Q: What does PBEsol on HSE06 geometries give for Os on Al's site in α-Al2O3 [R-3c] (charge -2, spin 1/2, about C1 symmetry, nucleus: O with 3 Al at 1.75 to 1.86 Å and 1 Os at 2.28 Å, 2.28 Å from the atom with the most spin) (remark: this charge is never the stable one)?
A: The isotropic hyperfine interaction with the oxygen-17 nucleus is -118 MHz, the axial component of the ¹⁷O hyperfine tensor, (A∥ − A_iso)/2 is -12.1 MHz, the ¹⁷O CQ is 1.97 MHz and the net unpaired spin inside the atomic Voronoi polyhedron is 0.093 electrons.

Q: What does PBEsol on HSE06 geometries give for Mn at the Zr position (MnZr) in monoclinic ZrO₂ (charge +2, spin 1/2, about C1 symmetry, nucleus: O with 1 Mn at 1.84 Å and 2 Zr at 2.11 to 2.19 Å, 1.84 Å from the atom with the most spin) (remark: the ground state is unsure; may be spin-contaminated)?
A: The isotropic hyperfine interaction with the oxygen-17 nucleus is -0.40 MHz, the axial component of the ¹⁷O hyperfine tensor, (A∥ − A_iso)/2 is 14.1 MHz, the ¹⁷O CQ is -3.80 MHz and the net unpaired spin inside the atomic Voronoi polyhedron is 0.099 electrons.

Q: What does r2SCAN on HSE06 geometries give for Tc on Ga's site in β-Ga2O3 [C2/m] (charge +3, spin 1/2, on the Ga site with 4 O at a mean 1.84 Å, about Cs symmetry, nucleus: O with 1 Tc at 1.76 Å and 2 Ga at 1.97 to 2.23 Å, 1.76 Å from the atom with the most spin, mean of 2 alike) (remark: in a test radical the isotropic part was over 25% off the all-electron value)?
A: The isotropic hyperfine interaction with the oxygen-17 nucleus is -7.83 MHz and the axial component of the ¹⁷O hyperfine tensor, (A∥ − A_iso)/2 is -14.4 MHz.

Task: estimate the DFT-HSE06 result for a vacancy–Ag defect pair (VZn–AgZn) in wurtzite ZnO (charge -2, spin 1/2, about Cs symmetry, nucleus: O with 3 Zn at 1.89 Å, 3.33 Å from the atom with the most spin, mean of 2 alike).
Answer: isotropic hyperfine interaction with the oxygen-17 nucleus -4.02 MHz, axial component of the ¹⁷O hyperfine tensor, (A∥ − A_iso)/2 -1.59 MHz, ¹⁷O CQ 4.13 MHz, EFG asymmetry (Vxx − Vyy)/Vzz 0.09, net unpaired spin inside the atomic Voronoi polyhedron 0.009 electrons and s-orbital spin population in the atom's PAW sphere 0.001 electrons

Task: estimate the PBEsol on HSE06 geometries result for F on O's site next to Sc on Hf's site in monoclinic HfO2 [P21/c] (charge +1, spin 1/2, on the O site with 3 Hf at a mean 2.08 Å, about C1 symmetry, nucleus: O with 3 Hf at 2.04 to 2.19 Å, 2.69 Å from the atom with the most spin).
Answer: isotropic hyperfine interaction with the oxygen-17 nucleus -7.10 MHz, axial component of the ¹⁷O hyperfine tensor, (A∥ − A_iso)/2 -13.3 MHz, ¹⁷O CQ -1.49 MHz and net unpaired spin inside the atomic Voronoi polyhedron 0.086 electrons

Q: What does r2SCAN on HSE06 geometries give for Sc on Hf's site next to Ti on Hf's site in HfZrO4 [Pc] (polar orthorhombic phase, Hf and Zr in alternate (001) planes, charge 0, spin 1/2, about C1 symmetry, nucleus: O with 1 Ti at 1.86 Å, 1 Zr at 2.26 Å and 1 Hf at 2.41 Å, 2.4 Å from the atom with the most spin) (remark: a lower, rearranged state exists; in a test radical the isotropic part was over 25% off the all-electron value)?
A: The isotropic hyperfine interaction with the oxygen-17 nucleus is -34.0 MHz and the axial component of the ¹⁷O hyperfine tensor, (A∥ − A_iso)/2 is -30.7 MHz.

Task: estimate the r2SCAN on HSE06 geometries result for a vacancy–Ga defect pair (VO–GaGe) in tetragonal GeO₂ (charge 0, spin 1/2, about Cs symmetry, nucleus: O with 3 Ge at 1.86 to 1.91 Å, 1.91 Å from the atom with the most spin) (remark: this charge is never the stable one; in a test radical the isotropic part was over 25% off the all-electron value).
Answer: isotropic hyperfine interaction with the oxygen-17 nucleus -52.4 MHz and axial component of the ¹⁷O hyperfine tensor, (A∥ − A_iso)/2 -7.73 MHz

Q: What does r2SCAN on HSE06 geometries give for a H–Hf defect pair (Hᵢ–Hf_Y) in cubic Y₂O₃ [Ia-3] (charge -1, spin 1/2, on the Y site with 6 O at a mean 2.28 Å, about C1 symmetry, nucleus: O with 4 Y at 2.21 to 2.30 Å, 2.25 Å from the atom with the most spin) (remark: in a test radical the isotropic part was over 25% off the all-electron value)?
A: The isotropic hyperfine interaction with the oxygen-17 nucleus is -16.7 MHz and the axial component of the ¹⁷O hyperfine tensor, (A∥ − A_iso)/2 is -3.75 MHz.

Task: estimate the PBEsol on HSE06 geometries result for Ni on Ti's site in anatase TiO2 [I41/amd] (charge +1, spin 1/2, about Cs symmetry, nucleus: O with 1 Ni at 1.84 Å and 2 Ti at 2.17 to 2.39 Å, with the most spin) (remark: a lower, rearranged state exists).
Answer: isotropic hyperfine interaction with the oxygen-17 nucleus -28.6 MHz, axial component of the ¹⁷O hyperfine tensor, (A∥ − A_iso)/2 -102 MHz, ¹⁷O CQ -7.81 MHz and net unpaired spin inside the atomic Voronoi polyhedron 0.712 electrons

Q: What does DD-PBE0 on HSE06 geometries give for Os at the Ti position (OsTi) in tetragonal SrTiO₃ [I4/mcm] (charge 0, spin 1, about C1 symmetry, nucleus: O with 1 Os at 1.94 Å, 1 Ti at 2.00 Å and 3 Sr at 2.68 to 2.78 Å, 1.94 Å from the atom with the most spin) (remark: some of the distortion may be the host's own)?
A: The isotropic hyperfine interaction with the oxygen-17 nucleus is -2.80 MHz, the axial component of the ¹⁷O hyperfine tensor, (A∥ − A_iso)/2 is 6.17 MHz, the ¹⁷O CQ is -3.21 MHz and the net unpaired spin inside the atomic Voronoi polyhedron is 0.162 electrons.

Q: What does PBEsol on HSE06 geometries give for Re at the Mg position (ReMg) in MgO [Fm-3m] (charge +1, spin 1, about D4h symmetry, nucleus: O with 1 Re at 2.06 Å and 5 Mg at 2.14 to 2.17 Å, 2.06 Å from the atom with the most spin, mean of 2 alike)?
A: The isotropic hyperfine interaction with the oxygen-17 nucleus is -0.61 MHz, the axial component of the ¹⁷O hyperfine tensor, (A∥ − A_iso)/2 is 4.96 MHz, the ¹⁷O CQ is -2.47 MHz and the net unpaired spin inside the atomic Voronoi polyhedron is 0.137 electrons.

Task: estimate the r2SCAN on HSE06 geometries result for B on Si's site next to F on O's site in HfSiO4 [I41/amd] (charge -1, spin 1/2, about Cs symmetry, nucleus: O with 1 B at 1.46 Å and 2 Hf at 2.09 to 2.21 Å, 1.46 Å from the atom with the most spin, mean of 2 alike) (remark: this charge is never the stable one; in a test radical the isotropic part was over 25% off the all-electron value).
Answer: isotropic hyperfine interaction with the oxygen-17 nucleus -32.1 MHz and axial component of the ¹⁷O hyperfine tensor, (A∥ − A_iso)/2 -5.07 MHz

Q: What does DFT-HSE06 give for a Li–C defect pair (Liᵢ–C_O) in alpha-quartz SiO₂ [P3₂21] (charge 0, spin 1/2, about C1 symmetry, nucleus: O with 2 Si at 1.60 Å, 2.79 Å from the atom with the most spin)?
A: The isotropic hyperfine interaction with the oxygen-17 nucleus is -3.41 MHz, the axial component of the ¹⁷O hyperfine tensor, (A∥ − A_iso)/2 is -3.14 MHz, the ¹⁷O CQ is -5.71 MHz, the EFG asymmetry (Vxx − Vyy)/Vzz is 0.24, the net unpaired spin inside the atomic Voronoi polyhedron is 0.017 electrons and the s-orbital spin population in the atom's PAW sphere is 0.001 electrons.